DFT results

We ran r2SCAN on ScRhGe [P-62m] (r2SCAN structure) and found that its v_F (Fermi-surface average) is 6.08 ×10⁵ m/s. When V_O near the a-SiO2/a-InGaZnO4 interface, model 2 (2.1 Å into the amorphous InGaZnO4 from interface 2, total charge +2, reaction: H in the O vacancy + H on a nearby anion → the vacancy + H2) is calculated with r2SCAN + transition-state theory with a kT/h prefactor (remark: one path at one site in one model; not checked against measurements), the base-10 logarithm of the zero-point-corrected forward rate in s⁻¹ at 125 °C is 2.5 and the base-10 logarithm of the zero-point-corrected forward rate in s⁻¹ at 400 °C is 7.0.